{"formula": "Cs2Pr2NpSe6", "sg": "C2/m", "xc": "r2SCAN+rVV10", "shortest Np–Se distance [Å]": 2.84, "shortest Pr–Se distance [Å]": 2.98, "shortest Cs–Se distance [Å]": 3.60}